{"compound": "(211) Mg2Zr7O16 surface", "space_group": "P-1", "method": "DFT (r2SCAN)", "surface energy [J/m2]": 1.03}
{"compound": "YZn3", "space_group": "Pnma", "method": "DFT (r2SCAN)", "theoretical band gap [eV]": 0.00}
{"compound": "RbNiO2", "space_group": "Pbca", "method": "r2SCAN+U", "energy of formation [eV/atom]": -1.18}
{"compound": "CsNiO2", "space_group": "C2/m", "method": "r2SCAN+U", "shear modulus [GPa]": 13, "Young's modulus [GPa]": 35}
{"compound": "YCoGe2", "space_group": "Cmcm", "method": "DFT (r2SCAN)", "volume [Å³/atom]": 17.5}
{"compound": "DyPdCuSi2", "space_group": "I-4m2", "method": "DFT (r2SCAN)", "resistivity at 300 K of a square wire 8 nm wide in r2SCAN [μΩ cm]": 17.7}
{"compound": "(100) ordered HgSe0.75S0.25 surface", "space_group": "Pmn2_1", "method": "r2SCAN+rVV10", "remark": "perhaps lowered by a distortion", "surface energy [J/m2]": 0.29}
{"compound": "wurtzite-kesterite silver zinc tin sulfide", "method": "r2SCAN+rVV10", "bulk modulus [GPa]": 64}
{"compound": "B4As3P", "space_group": "P-4m2", "system": "temperature: 300", "method": "DFT (r2SCAN)", "lattice thermal conductivity in its best direction at 300 K by the Boltzmann equation in r2SCAN [W/(m K)]": 474.57, "mean lattice thermal conductivity with one isotope of each element at 300 K by the Boltzmann equation in r2SCAN [W/(m K)]": 435.02, "share of the heat-carrying phonons' scattering that is by four-phonon collisions at 300 K by the Boltzmann equation in r2SCAN [%]": 8.0, "free path beyond which half of the heat is carried at 300 K by the Boltzmann equation in r2SCAN [nm]": 611.0, "lattice thermal conductivity along a at 300 K by the Boltzmann equation in r2SCAN [W/(m K)]": 474.57, "lattice thermal conductivity along b at 300 K by the Boltzmann equation in r2SCAN [W/(m K)]": 474.57}
{"compound": "Ga3N2O2F11", "space_group": "C2/c", "method": "r2SCAN+rVV10", "energy of formation [eV/atom]": -2.14}
{"compound": "Sc4CN3", "space_group": "Pm-3m", "method": "DFT (r2SCAN)", "net moment [μB/atom]": 0.00}
{"compound": "(110) Nb2ReO3 surface", "space_group": "P4/mmm", "method": "DFT (r2SCAN)", "surface energy [J/m2]": 1.14}